{"formula": "VTaO4", "sg": "I4_1md, #109", "case": "+2% equibiaxial strain in (001)", "xc": "DFT (PBEsol)", "lattice parameter along the a axis [angstrom]": 6.759, "length of lattice vector c [angstrom]": 5.849, "crystal density [g/cm3]": 7.355, "average nearest-neighbor distance [angstrom]": 1.984, "minimum distance from V to its nearest neighbors [angstrom]": 1.999, "longest V bond length in the first coordination shell [angstrom]": 2.013}
{"formula": "AgZr2", "sg": "I4/mmm, #139", "xc": "PW91", "DOS near E_F (about ±0.2 eV) [states/eV per atom]": 0.653, "mean carrier speed at the Fermi energy [10⁵ m/s]": 4.146}